## As2BGa2N [P3m1]
PET-OMat-S (machine-learned potential) results
bulk modulus: 94 GPa

## IrPd7 [Fm-3m]
vdW-DF2 results
bulk modulus: 128 GPa

## AlMo8 [I4/mmm]
DFT-r2SCAN results
bulk modulus: 247 GPa

## Cu2Ni5 [Immm]
PET-OMat-S (machine-learned potential) results
bulk modulus: 189 GPa

## SSeSi [Pmm2]
rev-vdW-DF2 results
remark: doubtful: it relaxed to a cell whose proportions differ from the given one's by over 8%
bulk modulus: 32 GPa

## Ag2AsKO4 [I222]
DFT-r2SCAN results
bulk modulus: 64 GPa

## ordered MnSe0.2Te0.8 [I-4m2]
MACE-MPA-0 (machine-learned potential) results
remark: not the ground state
bulk modulus: 39 GPa

## Co3Ni [I4/mmm]
PET-OMat-S (machine-learned potential) results
bulk modulus: 175 GPa

## Ga7AlTe8 [P3m1]
rVV10 results
bulk modulus: 26 GPa

## FeIn5Y [P4/mmm]
DFT-PBEsol results
bulk modulus: 71 GPa

## ordered Mg2SI1.5Br0.5 [Cm]
PET-OMat-S+D3(BJ) (machine-learned potential) results
bulk modulus: 29 GPa

## Ge5Si [P21/m]
MACE-MPA-0 (machine-learned potential) results
bulk modulus: 76 GPa